Computed values

1. Co(CO) on Al/Co-terminated CoAl(110) in the presence of preadsorbed CO (6.6 × 10¹⁴ cm⁻²), 0.91 nm² of surface per periodic cell: rev-vdW-DF2 shortest adsorbate-surface Co-Co bond length 2.30 Å, smallest bond length between Co of the adsorbate and Al of the surface 2.46 Å, intramolecular Co–C bond length of the adsorbed species 1.79 Å, intramolecular C–O bond length of the adsorbed species 1.15 Å